CsLiHgF6 (P312, trigonal) was studied in LDA (remark: without LO-TO splitting), where its highest Γ-point phonon frequency equals 448 1/cm.

Co3IrGeSi3 (R3, rhombohedral) was studied in PET-OMat-S (machine-learned potential) (remark: without LO-TO splitting), where its highest Γ-point phonon frequency equals 393 1/cm.